DFT results

RbNbOCl4 in C2 was studied in r2SCAN+rVV10, where its frequency of the lowest Γ-point optical mode equals 49 cm-1, its highest zone-centre vibrational frequency including the LO shift equals 853 cm-1 and its average frequency ω_avg of the polar lattice vibrations equals 144 cm-1.
Within r2SCAN+rVV10, hexagonal TlMgCl₃ (thallium magnesium trichloride) in P6₃/mmc is found to have a frequency of the lowest Γ-point optical mode of -37 cm-1 and a highest zone-centre vibrational frequency including the LO shift of 369 cm-1.
tetragonal thallium indium selenide was studied in r2SCAN+rVV10, where its frequency of the lowest Γ-point optical mode equals 21 cm-1 and its highest zone-centre vibrational frequency including the LO shift equals 235 cm-1.
Within r2SCAN+rVV10, monoclinic potassium gallium selenide KGaSe₂ in C2/c is found to have a frequency of the lowest Γ-point optical mode of 16 cm-1 and a highest zone-centre vibrational frequency including the LO shift of 287 cm-1.